Computed values

- NiSi (Pnma, no. 62), magnesium atoms randomly occupying silicon lattice sites, c = 12.0/100 per lattice site, or 24% relative to Si sites only: PBEsol (remark: a cell changed shape, which a film might not allow) atomic RMSD from ideal lattice sites 0.28 Å, maximum principal strain relative to the perfect crystal at equal volume, in any cell, ±2 percentage points 4.6 %
- Ir (Fm-3m, no. 225), indium atoms randomly occupying iridium lattice sites, 12.0 defects per 100 lattice sites: PBEsol atomic RMSD from ideal lattice sites 0.07 Å, maximum principal strain relative to the perfect crystal at equal volume, in any cell, ±2 percentage points 0.2 %